Calculated properties

DFT (PBEsol) predicts that V4CrCo [P4/mmm] has an elastic constant C$_{33}$ of 361.2 GPa, an elastic constant C$_{44}$ of 55.58 GPa, a Poisson's ratio (Voigt–Reuss–Hill average) of 0.364, a longitudinal wave velocity of the polycrystalline aggregate of 6.667 km/s, a transverse sound velocity v$_{t}$ of the polycrystalline aggregate of 3.086 km/s and an elastic Debye temperature θ$_{D}$ of 451.3 K.
DFT (r2SCAN) predicts that Ag$_{3}$Bi$_{2}$FrK$_{2}$ [R-3m] has an elastic constant C$_{33}$ of 27.10 GPa, an elastic constant C$_{44}$ of 14.85 GPa, a Poisson's ratio (Voigt–Reuss–Hill average) of 0.264, a longitudinal wave velocity of the polycrystalline aggregate of 2.293 km/s, a transverse sound velocity v$_{t}$ of the polycrystalline aggregate of 1.298 km/s and an elastic Debye temperature θ$_{D}$ of 131.9 K.
DFT (PBEsol) gives CuGa$_{3}$Sc$_{2}$ [P3m1] an elastic constant C$_{33}$ of 147.8 GPa, an elastic constant C$_{44}$ of 80.27 GPa, a Poisson's ratio (Voigt–Reuss–Hill average) of 0.212, a longitudinal wave velocity of the polycrystalline aggregate of 5.586 km/s, a transverse sound velocity v$_{t}$ of the polycrystalline aggregate of 3.377 km/s and an elastic Debye temperature θ$_{D}$ of 434.2 K.
DFT (r2SCAN) predicts that Hf$_{3}$Ir$_{4}$Sb$_{4}$Zr [P-42m] has an elastic constant C$_{33}$ of 246.8 GPa, an elastic constant C$_{44}$ of 64.31 GPa, a mixing energy relative to HfIrSb and ZrIrSb in the P-42m structure of 14.64 meV atom⁻¹, a Poisson's ratio (Voigt–Reuss–Hill average) of 0.308, a longitudinal wave velocity of the polycrystalline aggregate of 4.487 km/s and a transverse sound velocity v$_{t}$ of the polycrystalline aggregate of 2.365 km/s.
hybrid DFT (HSE06) predicts that NbV$_{2}$ [P6$_{3}$/mmc] has an elastic constant C$_{33}$ of 310.1 GPa, an elastic constant C$_{44}$ of 17.25 GPa and a Poisson's ratio (Voigt–Reuss–Hill average) of 0.411.
hybrid DFT (HSE06) predicts that Ag$_{6}$Ba$_{2}$In [P-3m1] (remark: doubtful) has an elastic constant C$_{33}$ of 57.99 GPa.
DFT (PBEsol) gives CoTi$_{4}$ [I4/m] an elastic constant C$_{33}$ of 217.8 GPa, an elastic constant C$_{44}$ of 50.18 GPa, a Poisson's ratio (Voigt–Reuss–Hill average) of 0.333, a longitudinal wave velocity of the polycrystalline aggregate of 6.080 km/s, a transverse sound velocity v$_{t}$ of the polycrystalline aggregate of 3.041 km/s and an elastic Debye temperature θ$_{D}$ of 413.3 K.
DFT (PBEsol) gives Fe$_{2}$GePY [I4mm] an elastic constant C$_{33}$ of 231.3 GPa, an elastic constant C$_{44}$ of 107.2 GPa, a Poisson's ratio (Voigt–Reuss–Hill average) of 0.238, a longitudinal wave velocity of the polycrystalline aggregate of 6.441 km/s, a transverse sound velocity v$_{t}$ of the polycrystalline aggregate of 3.777 km/s and an elastic Debye temperature θ$_{D}$ of 512.5 K.
DFT (PBEsol) gives BaLaPd$_{2}$Sb$_{2}$ [P-3m1] an elastic constant C$_{33}$ of 83.04 GPa, an elastic constant C$_{44}$ of 28.80 GPa, a Poisson's ratio (Voigt–Reuss–Hill average) of 0.339, a longitudinal wave velocity of the polycrystalline aggregate of 3.711 km/s, a transverse sound velocity v$_{t}$ of the polycrystalline aggregate of 1.831 km/s and an elastic Debye temperature θ$_{D}$ of 204.3 K.
rVV10 predicts that PS$_{2}$Ti$_{2}$ [R-3m] has an elastic constant C$_{33}$ of 66.99 GPa, an elastic constant C$_{44}$ of 16.48 GPa and a Poisson's ratio (Voigt–Reuss–Hill average) of 0.259.
DFT (PBEsol) predicts that CN$_{3}$Zr$_{4}$ [P-3m1] has an elastic constant C$_{33}$ of 538.0 GPa, an elastic constant C$_{44}$ of 126.2 GPa, a Poisson's ratio (Voigt–Reuss–Hill average) of 0.246, a longitudinal wave velocity of the polycrystalline aggregate of 7.969 km/s, a transverse sound velocity v$_{t}$ of the polycrystalline aggregate of 4.626 km/s and an elastic Debye temperature θ$_{D}$ of 667.0 K.
hybrid DFT (HSE06) gives Al$_{5}$La$_{3}$Ni [P-62m] an elastic constant C$_{33}$ of 107.1 GPa, an elastic constant C$_{44}$ of 68.45 GPa and a Poisson's ratio (Voigt–Reuss–Hill average) of 0.239.
DFT (PBEsol) predicts that Al$_{3}$Ni$_{2}$Ta [P4/mmm] has an elastic constant C$_{33}$ of 216.7 GPa, an elastic constant C$_{44}$ of 128.4 GPa, a Poisson's ratio (Voigt–Reuss–Hill average) of 0.282, a longitudinal wave velocity of the polycrystalline aggregate of 6.021 km/s, a transverse sound velocity v$_{t}$ of the polycrystalline aggregate of 3.318 km/s and an elastic Debye temperature θ$_{D}$ of 465.7 K.
DFT (PBEsol) predicts that C$_{5}$Hf$_{3}$Zr$_{2}$ [I4/mmm] has an elastic constant C$_{33}$ of 522.6 GPa, an elastic constant C$_{44}$ of 166.7 GPa, a Poisson's ratio (Voigt–Reuss–Hill average) of 0.201, a longitudinal wave velocity of the polycrystalline aggregate of 6.842 km/s, a transverse sound velocity v$_{t}$ of the polycrystalline aggregate of 4.185 km/s and an elastic Debye temperature θ$_{D}$ of 594.0 K.
DFT (PBEsol) predicts that BCoMg [P4/nmm] has an elastic constant C$_{33}$ of 110.5 GPa, an elastic constant C$_{44}$ of 89.74 GPa, a Poisson's ratio (Voigt–Reuss–Hill average) of 0.201, a longitudinal wave velocity of the polycrystalline aggregate of 6.871 km/s, a transverse sound velocity v$_{t}$ of the polycrystalline aggregate of 4.202 km/s and an elastic Debye temperature θ$_{D}$ of 613.3 K.
DFT (PBEsol) predicts that Cu$_{7}$Ni$_{2}$ [P-31m] has an elastic constant C$_{33}$ of 324.6 GPa, an elastic constant C$_{44}$ of 58.50 GPa, a Poisson's ratio (Voigt–Reuss–Hill average) of 0.333, a longitudinal wave velocity of the polycrystalline aggregate of 5.413 km/s, a transverse sound velocity v$_{t}$ of the polycrystalline aggregate of 2.706 km/s and an elastic Debye temperature θ$_{D}$ of 405.9 K.
DFT (PBEsol) predicts that AgGaMg$_{2}$S$_{4}$ [I-42m] has an elastic constant C$_{33}$ of 75.15 GPa, an elastic constant C$_{44}$ of 26.65 GPa, a Poisson's ratio (Voigt–Reuss–Hill average) of 0.362, a longitudinal wave velocity of the polycrystalline aggregate of 5.159 km/s, a transverse sound velocity v$_{t}$ of the polycrystalline aggregate of 2.401 km/s and an elastic Debye temperature θ$_{D}$ of 288.6 K.
DFT (r2SCAN) gives I$_{4}$LiMnNa [I-4] an elastic constant C$_{33}$ of 8.87 GPa, an elastic constant C$_{44}$ of 4.16 GPa, a highest spin magnetic moment among all atomic sites of 4.557 μ_B, a Poisson's ratio (Voigt–Reuss–Hill average) of 0.356, a longitudinal wave velocity of the polycrystalline aggregate of 1.761 km/s and a transverse sound velocity v$_{t}$ of the polycrystalline aggregate of 0.833 km/s.
DFT (PBEsol) predicts that IrPd$_{2}$Sn$_{4}$ [R-3m] has an elastic constant C$_{33}$ of 191.9 GPa, an elastic constant C$_{44}$ of 51.67 GPa, a Poisson's ratio (Voigt–Reuss–Hill average) of 0.352, a longitudinal wave velocity of the polycrystalline aggregate of 4.081 km/s, a transverse sound velocity v$_{t}$ of the polycrystalline aggregate of 1.948 km/s and an elastic Debye temperature θ$_{D}$ of 237.8 K.
DFT (PBEsol) predicts that Ag$_{8}$Rh [I4/mmm] has an elastic constant C$_{33}$ of 160.3 GPa, an elastic constant C$_{44}$ of 54.44 GPa, a Poisson's ratio (Voigt–Reuss–Hill average) of 0.370, a longitudinal wave velocity of the polycrystalline aggregate of 4.066 km/s, a transverse sound velocity v$_{t}$ of the polycrystalline aggregate of 1.846 km/s and an elastic Debye temperature θ$_{D}$ of 244.6 K.
DFT (PBEsol) gives AgGa$_{2}$Pt$_{3}$ [P4/mmm] an elastic constant C$_{33}$ of 235.7 GPa, an elastic constant C$_{44}$ of 35.02 GPa, a Poisson's ratio (Voigt–Reuss–Hill average) of 0.394, a longitudinal wave velocity of the polycrystalline aggregate of 4.018 km/s, a transverse sound velocity v$_{t}$ of the polycrystalline aggregate of 1.678 km/s and an elastic Debye temperature θ$_{D}$ of 229.4 K.
DFT (PBEsol) predicts that C$_{2}$Ca$_{2}$Ni [P-3m1] has an elastic constant C$_{33}$ of 407.0 GPa, an elastic constant C$_{44}$ of 8.62 GPa and a Poisson's ratio (Voigt–Reuss–Hill average) of 0.364.
DFT (PBEsol) predicts that CaNiRhSi$_{2}$ [I-4m2] has an elastic constant C$_{33}$ of 199.2 GPa, an elastic constant C$_{44}$ of 79.82 GPa, a Poisson's ratio (Voigt–Reuss–Hill average) of 0.284, a longitudinal wave velocity of the polycrystalline aggregate of 6.149 km/s, a transverse sound velocity v$_{t}$ of the polycrystalline aggregate of 3.375 km/s and an elastic Debye temperature θ$_{D}$ of 448.6 K.
DFT (PBEsol) predicts that N$_{3}$ScZr$_{2}$ [P-3m1] has an elastic constant C$_{33}$ of 446.0 GPa, an elastic constant C$_{44}$ of 185.0 GPa, a Poisson's ratio (Voigt–Reuss–Hill average) of 0.223, a longitudinal wave velocity of the polycrystalline aggregate of 8.583 km/s, a transverse sound velocity v$_{t}$ of the polycrystalline aggregate of 5.124 km/s and an elastic Debye temperature θ$_{D}$ of 746.5 K.
DFT (PBEsol) gives B$_{6}$Sc$_{2}$Ti [P6/mmm] an elastic constant C$_{33}$ of 407.9 GPa, an elastic constant C$_{44}$ of 223.6 GPa, a Poisson's ratio (Voigt–Reuss–Hill average) of 0.115, a longitudinal wave velocity of the polycrystalline aggregate of 11.40 km/s, a transverse sound velocity v$_{t}$ of the polycrystalline aggregate of 7.521 km/s and an elastic Debye temperature θ$_{D}$ of 1165 K.
hybrid DFT (HSE06) gives Ag$_{3}$Al$_{4}$Ba$_{2}$Ga [P-4m2] an elastic constant C$_{33}$ of 67.52 GPa, an elastic constant C$_{44}$ of 29.89 GPa and a Poisson's ratio (Voigt–Reuss–Hill average) of 0.304.
DFT (PBEsol) gives Pb$_{8}$Te [I4/mmm] an elastic constant C$_{33}$ of 58.78 GPa, an elastic constant C$_{44}$ of 12.94 GPa, a Poisson's ratio (Voigt–Reuss–Hill average) of 0.443, a longitudinal wave velocity of the polycrystalline aggregate of 2.248 km/s, a transverse sound velocity v$_{t}$ of the polycrystalline aggregate of 0.718 km/s and an elastic Debye temperature θ$_{D}$ of 78.39 K.
rVV10 gives In$_{3}$Se$_{4}$ [R-3m] an elastic constant C$_{33}$ of 48.41 GPa, an elastic constant C$_{44}$ of 12.76 GPa and a Poisson's ratio (Voigt–Reuss–Hill average) of 0.304.
DFT (PBEsol) gives Y2MnAsO8 [I-4m2] an elastic constant C$_{33}$ of 320.7 GPa, an elastic constant C$_{44}$ of 55.57 GPa, a highest spin magnetic moment among all atomic sites of 1.432 μ_B, a Poisson's ratio (Voigt–Reuss–Hill average) of 0.328, a longitudinal wave velocity of the polycrystalline aggregate of 6.636 km/s and a transverse sound velocity v$_{t}$ of the polycrystalline aggregate of 3.356 km/s.
DFT (PBEsol) predicts that Nb2Mo2AlC3 [P63/mmc] has an elastic constant C$_{33}$ of 382.2 GPa, an elastic constant C$_{44}$ of 118.8 GPa and a Poisson's ratio (Voigt–Reuss–Hill average) of 0.266.
DFT (PBEsol) gives K5AuI4 [I4/mmm] an elastic constant C$_{33}$ of 29.76 GPa, an elastic constant C$_{44}$ of 3.24 GPa, a Poisson's ratio (Voigt–Reuss–Hill average) of 0.289, a longitudinal wave velocity of the polycrystalline aggregate of 2.375 km/s, a transverse sound velocity v$_{t}$ of the polycrystalline aggregate of 1.293 km/s and an elastic Debye temperature θ$_{D}$ of 123.7 K.
DFT (PBEsol) gives Sc2PBi [P63/mmc] an elastic constant C$_{33}$ of 127.9 GPa, an elastic constant C$_{44}$ of 62.13 GPa and a Poisson's ratio (Voigt–Reuss–Hill average) of 0.369.